Computed values

tetragonal ThRh2B2C (I4/mmm), S atom occupying a B lattice site (SB), 1 in 10
functional: PBEsol
density of states within about 0.4 eV of the Fermi level: 0.303 states/eV per atom

Pt3Zn2 (P4/mmm), (110) surface, 7.9 Å film
functional: HSE06
calculated band gap: 0.00 eV

monoclinic TiAg4 (C2/m), W atom occupying a Ti lattice site (WTi), 1 in 6
functional: r2SCAN+SOC
density of states within about 0.4 eV of the Fermi level: 0.743 states/eV per atom

Cu3Au-type Pd3Sn, Cr atom occupying a Sn lattice site (CrSn), 1 in 8
functional: LDA
remark: doubtful: the moment doesn't fit the electron count, so bands are partly filled on this k-mesh
net spin moment of the cell: 3.366 μB
largest spin moment on one atom: 3.003 μB